Simulation summary

## Mg3ZnO4 (Cmmm), +3.6% biaxial strain in the (001) plane, other dimensions held
DFT-HSE06 results
calculated bandgap energy: 4.58 eV

## tetragonal LaMnGe (No. 129)
DFT-PBEsol results
calculated bandgap energy: 0.00 eV

## rhombohedral CsLuSSe (No. 160)
DD-RSH-CAM results
calculated bandgap energy: 3.32 eV

## hexagonal Rb2AgCuTe2 (No. 187)
DFT-HSE06 results
calculated bandgap energy: 1.29 eV

## cubic TaRu2Al (No. 225), using the TaCo2Al cell parameters
WC results
calculated bandgap energy: 0.00 eV

## tetragonal CHN (I4mm), at 3 GPa
r²SCAN+D3(BJ) results
calculated bandgap energy: 6.43 eV

## monoclinic EuCu2Sn2 (No. 12), using the CaCu2Sn2 cell parameters
DFT-HSE06 results
calculated bandgap energy: 0.00 eV

## trigonal HfNb2Au9 (No. 164)
DFT-r2SCAN results
calculated bandgap energy: 0.00 eV